[r²SCAN+D3(BJ)] C10H8Cl2CuI2N2 (P-1), +0.5% [100] uniaxial strain: distance from carbon to the furthest atom in its first coordination sphere = 1.388 Å, ⟨ε_⊥⟩ = -0.104 %
[r2SCAN] Ti2V2C3 (C2/m), (001) in-plane biaxial strain of -0.75%: distance from carbon to the furthest atom in its first coordination sphere = 2.167 Å, strain component in the direction normal to (001) = 0.400 %